Computed values

- ZnHgTl$_{2}$Cl$_{6}$ in C2/m: r2SCAN+rVV10 effective mass of electrons along the crystallographic b axis 0.59 m_0, electron m* at 8° relative to the a–b plane normal 0.64 m_0, m$_{e}$* at 8° from a 1.0 m_0